Calculated properties

crystal; space group; system; method; remark; result
Nb2Au; P4/nmm; (100) surface, 8.4 Å film; MACE-MPA-0 (machine-learned potential); -; E_surf 1.89 J/m2
AlFeMn(100); P4/nmm, no. 129; 5.6 Å thick film; DFT (PBEsol); -; magnetic moment 1.34 μB per atom
AlPtLa; Pnma, no. 62; iridium dopant on a platinum site (Ir_Pt), 1/8 substitution; r²SCAN-L; -; average DOS within approximately ±0.4 eV of the Fermi level 0.496 states/eV per atom
MnAgSe2(11-20); R3m, no. 160; 7.3 Å thick film; PET-OMat-S (machine-learned potential); not the ground state; E_surf 0.24 J/m2